First-principles data

Compound & System & Method & Remark & Result \\
\hline
V_N near the SiO$_{2}$/GaN interface on the polar faces of GaN & 5.9 Å inside GaN from interface 2, SiO$_{2}$/GaN on the (000-1) N face & TASK & one site in one model; the same calculation in HSE06 missed its lab check & thermodynamic charge transition level ε(+1/0) referenced to the GaN valence band maximum 2.58 eV; thermodynamic charge transition level ε(0/-1) referenced to the GaN valence band maximum 2.63 eV \\
N3≡Ga• + CH$_{3}$ near the polar-face Si$_{3}$N$_{4}$/GaN interface & 0.6 Å inside GaN from interface 1, Si$_{3}$N$_{4}$/GaN on the (0001) Ga face & TASK & one site in one model; a metastable level in HSE06; the glass itself may hold the carrier; a lower structure may be missing; the carrier is trapped on other atoms nearby; its depth differs with its charge; the same calculation in HSE06 missed its lab check & thermodynamic charge transition level ε(+1/0) referenced to the GaN valence band maximum 0.15 eV \\